Simulation summary

Formula & Space group & Case & Method & Remark & Result \\
\hline
HfSiO$_4$ & I4$_1$/amd & Ni substituting for Hf, spin state with total moment 3 μB for defect charge -1 and 2 μB for defect charge -2 & HSE06 & such values missed their lab check & relaxation energy in charge state -1, from the equilibrium geometry of charge state -2 0.88 eV; S$_{HR}$ in charge state -1, from the geometry of charge state -2 20; ħω_eff, charge state q = -1, along the -1/-2 configuration coordinate 33 meV; relaxation energy in charge state -2, from the equilibrium geometry of charge state -1 1.03 eV; S$_{HR}$ in charge state -2, from the geometry of charge state -1 25; ħω_eff, charge state q = -2, along the -1/-2 configuration coordinate 34 meV \\
amorphous Zr2Al2O7 & - & reaction Zr-O + H2 → Zr-H + H-O of one molecule with one Zr-O bond, at one 2.12 Å bond picked for a low transition state, with the attacked Zr bonded to 6 O, and the leaving O to 2 Al and 1 Zr at angles of 108° and 130° to the bond & PBE0-D3(BJ) on r²SCAN+rVV10 geometries & the same calculation in r2SCAN+rVV10 missed its lab check on reaction energies; a learned potential made the glass; other bonds change too; the search is unsure in glasses with a metal; the attacked bond doesn't fully break & energy change on reaction, starting from the free gas and the gas-free glass (negative when favoured) 1.05 eV \\
C$_2$H$_5$* → CH$_3$* + CH$_2$* on Al-terminated Ni$_2$Al$_3$(10$\bar{1}$1) & - & - & rev-vdW-DF2 & this method missed its lab check & forward barrier E$_a$,fwd, referenced to the adsorbed reactant 1.93 eV \\
SnSSe(Se-Sn-S)/GaSe in AbbA BaC stacking, SnSSe on top and its atoms listed from the bottom & - & registry given bottom first, anions in caps, strained to a shared lattice constant a & r²SCAN+rVV10 & not checked against measurements & calculated energy band gap 0.90 eV \\
Ta(NMe2)5 adsorbed on bare θ-TaN(0001), ending in Ta & - & coverage 1.12 per nm², reacted: split into TaC8H23N4 (on Ta), C2H6N (on Ta) and H (on Ta), 1 Ta-N and 1 C-H bonds opened & vdW-DF2 & the same calculation in r2SCAN+rVV10 missed its lab check; the surface is metastable, as it has a lower form; other products may be lower & reaction energy for chemisorption from the gas, with reaction at the surface (negative = exothermic) -2.26 eV \\
amorphous oxide with a metal composition of In:Ga:Zn = 5:1:6 & - & hydroxyl's O at interstitial H (charge -1; with two electrons trapped on metals) & r2SCAN & such values missed their lab check; a learned potential made the glass; most sites may ionize in a larger cell; some sites aren't minima in HSE06; most sites include a lasting rearrangement of the glass; most sites are probably less stable than at charge +1 & mean absolute nuclear quadrupole coupling constant C_Q of oxygen-17 across the 8 sites bonded to 1 indium and 1 zinc neighbours 5.92 MHz; mean absolute nuclear quadrupole coupling constant C_Q of oxygen-17 across the 7 sites bonded to 1 indium and 2 zinc neighbours 5.39 MHz \\
clean β-Si$_3$N$_4$(0001) slab & - & Ga atom (in C2H5Ga; bonded to C, and to 3 N of the surface) of reacted GaEt3 (split into C2H5Ga (on N) and 2 × C2H5 (on Si)), surface coverage 0.67 nm⁻² & PBEsol ΔSCF on r²SCAN+rVV10 geometries & not checked against measurements; the surface is metastable, as it has a lower form; other products may be lower & Ga 2p3/2 core-level shift (CLS) vs. gas-phase TEGa Ga bonded to 3 C 0.16 eV \\
amorphous oxide with a metal composition of In:Ga:Zn = 3:2:1 & - & O atom (bonded to 3 In and 1 Ga; 2.84 Å from the defect) at an O vacancy holding two H (charge 0; as two H on metals; the missing O was bonded to 3 In and 1 Ga; nearest metals In at 2.1 Å, Ga at 2.2 Å, In at 2.4 Å, In at 2.4 Å and Ga at 3.7 Å) & r2SCAN & such values missed their lab check; a learned potential made the glass; the sign means little, as η is near 1 & ¹⁷O NMR quadrupolar coupling parameter C_Q -1.90 MHz; EFG asymmetry parameter η 0.95 \\
gas-phase reaction WCl2(NMe2)4 → WCl2(NMe2)3 + NMe2 & - & - & a collision-limit estimate on ωB97M-V//PBE0-D3(BJ) & not checked against measurements & log10 k$_∞$ (s⁻¹), upper bound, 200 °C 2.1 \\
Bi_1 on clean TaC(100) & - & - & RPBE & the same calculation in r2SCAN+rVV10 missed its lab check on barriers & lowest hopping diffusion barrier 0.742 eV \\
ZB GaAs & - & Au substituting for Ga, charge 0, spin 1, about C3v symmetry, nucleus: As with 3 Ga at 2.42 to 2.43 Å and 1 Au at 2.47 Å, 2.47 Å from the atom with the most spin & HSE06 & the ground state is unsure; sensitive to the k-mesh; rough, as it's sensitive to the k-mesh & ⁷⁵As NQCC -56.9 MHz; EFG asymmetry parameter η 0.00 \\
InP & F$\bar{4}$3m & ordered Bi-for-P substitution (1 per 8 P sites), neutral In$_8$P$_7$Bi supercell, space group F$\bar{4}$3m, uniaxial tension along [111], all other stress components relaxed & RPBE & - & tensile Cauchy stress σ at a strain of 1% 0.83 GPa; tensile Cauchy stress σ at a strain of 2.5% 2.05 GPa; tensile Cauchy stress σ at a strain of 5% 3.95 GPa; tensile Cauchy stress σ at a strain of 7.5% 5.58 GPa; tensile Cauchy stress σ at a strain of 10% 6.85 GPa; tensile Cauchy stress σ at a strain of 12.5% 7.59 GPa \\